Crystal  Space group  Case  Functional  max. power factor/τ (T = 300 K) [×10¹⁰ W/(m K² s)]  max. power factor/τ (T = 600 K) [×10¹⁰ W/(m K² s)]  max. power factor/τ (T = 900 K) [×10¹⁰ W/(m K² s)]
Au2SnF8  P-1  electrons  HSE06+SOC  20  21  17